Re_4 cluster adsorbed on the α-cristobalite SiO2(101) surface at a coverage of 4.9 single silanols/nm², without surface reaction; r2SCAN+rVV10 (remark: this method missed its lab check; may include a change of the surface itself; rests on an intact structure that is metastable against reacting with the surface; the flat form isn't level); energy of the heaped or upright form less the flat-lying form: -0.29 eV
a 5-atom Ta cluster on bare rutile TiO2(110), unreacted with the surface; r2SCAN+rVV10 (remark: this method missed its lab check; rests on an intact structure that is metastable against reacting with the surface; depends on the slab's thickness); energy of the heaped or upright form less the flat-lying form: -1.58 eV